Calculated properties

According to HISS, the (11-20) surface of MnPbTeO6 (P312) (10.2 Å film) (remark: not the ground state) has a VBM depth below vacuum of 8.08 eV.
According to AM05, the (100) surface plane of barium indium gallium germanide BaInGa2Ge (C2) (4.8 Å thick) has a vacuum work function of 3.37 eV.
At the SG4 level, the potassium niobium ruthenium oxide K2NbRuO6 (Fm-3m) shows a density of states within about 0.4 eV of the Fermi energy of 0.490 states/eV per atom.
At the HSE06 level, YRe4Si2 (P42/mnm) shows a density of states within about 0.4 eV of the Fermi energy of 0.339 states/eV per atom.
According to MACE-MPA-0 (machine-learned potential), neutral Y on the Sr site in intermetallic SrLaY2Co (P4/mmm) (30 atoms per supercell, pure elements as reference) has a defect formation enthalpy ΔHf of 0.07 eV.
According to HISS, the (11-20) surface plane of In2Al2BAs5 (R3m) (4.0 Å thick) has a theoretical Eg of 2.24 eV.
According to r²SCAN+D3(BJ), a sheet of Ta2CSeTe (P3m1) (1 layer) has a density of states within about 0.2 eV of the Fermi energy of 0.186 states/eV per atom.
At the r²SCAN+rVV10 level, Cu on the Co site in tetragonal Ba2CoSi2O7 (1 in every 4 substituted) shows a total spin moment ms of the cell of 10 μB and a largest single-site spin moment (m_max) of 2.577 μB.